[PET-OMAD-S (machine-learned potential)] Y2C electride, under biaxial strain of +1.6% in the (0001) plane (remark: without LO-TO splitting): highest zone-center phonon frequency = 392 cm⁻¹
[rVV10] InGa3Sb4Se4 in #8: volume = 31 Å³ per atom
[PET-OMAD-S (machine-learned potential)] Ga4P3Bi in #160: elastic constant C44 = 26.47 GPa, Poisson's ratio (Hill average) = 0.309, longitudinal speed of sound in a polycrystal = 4.411 km/s, transverse speed of sound in a polycrystal = 2.321 km/s, elastic Debye temperature = 273.6 K
[r2SCAN] Ag2Au2SnPbO4 in #5 (remark: doubtful): mean electronic relative permittivity = 7.762, long-wavelength refractive index (mean over directions) = 2.786
[optB88-vdW] La2ScInO in #123: volume = 24 Å³ per atom
[HSE06] CoCuAl2 in #123: calculated band gap = 0.0 eV
[PBEsol] Zn4SSe2Te in #25 (remark: without LO-TO splitting): highest zone-center phonon frequency = 286 cm⁻¹
[PBEsol] BaSr2CaS4 in #10 (remark: doubtful): mean electron effective mass = 0.41 electron masses
[rVV10] HfTiSe4 in #10: lowest optical phonon at the zone centre (negative if imaginary) = -82.88 cm⁻¹
[r2SCAN] Y3Sb2S in #164: resistivity times mean free path, ρλ (along c) = 52.29 10⁻¹⁶ Ω m²
[PET-OMAD-S (machine-learned potential)] V5RuGa2 in #115: formation energy = -0.3 eV per atom
[vdW-DF3-opt1] Ba2Sr2Bi2O in #139: bulk modulus = 39 GPa
[PBEsol] In2GaP2As in #8: mean electron effective mass = 0.04 electron masses
[WC] AlSbO4 in I-4: calculated band gap = 3.5 eV
[r2SCAN] SnGeSeTe in #99: lowest optical phonon at the zone centre (negative if imaginary) = -35.54 cm⁻¹
[PBEsol] Rh in #225: density of states within about 0.4 eV of the Fermi level = 1.376 states/eV per atom, shear modulus (Hill average) = 174.4 GPa, Young's modulus (Hill average) = 437.6 GPa, elastic constant C11 = 473.0 GPa, elastic constant C12 = 209.4 GPa, elastic constant C44 = 210.4 GPa [measured: shear modulus = 147.1 GPa (fcc), Young's modulus = 386 GPa (fcc), C11 = 413 GPa (single crystal), C12 = 194 GPa (single crystal), C44 = 184 GPa (single crystal)]
[PBEsol] Zr2VN3 in #38: longitudinal speed of sound in a polycrystal = 8.109 km/s, transverse speed of sound in a polycrystal = 4.633 km/s, elastic Debye temperature = 692.1 K
[EAM (force field)] Ti3WPd2 in #65, P = 1.5 GPa (remark: doubtful: it relaxed to a cell whose proportions differ from the given one's by over 8%; without LO-TO splitting): highest zone-center phonon frequency = 261 cm⁻¹
[N12] La2AsTe in #123: lowest optical phonon at the zone centre (negative if imaginary) = 36.46 cm⁻¹
[HSE06] Ta2Ag in #139: formation energy = 0.2 eV per atom
[LDA] CaTlSCl in #160: bulk modulus = 38 GPa
[HSE03] Ni2Cd3 in P-3m1, on the lattice of Pd2Cd3 (remark: without LO-TO splitting): highest zone-center phonon frequency = 150 cm⁻¹
[PBEsol] Al5PSb4 in R3m: elastic constant C33 = 113.5 GPa, elastic constant C44 = 27.04 GPa, Poisson's ratio (Hill average) = 0.274, Vickers hardness (empirical estimate) = 4.631 GPa, longitudinal speed of sound in a polycrystal = 4.983 km/s, transverse speed of sound in a polycrystal = 2.779 km/s
[optB88-vdW] In3GaAl2N6 in #156: calculated smallest direct gap = 0.521 eV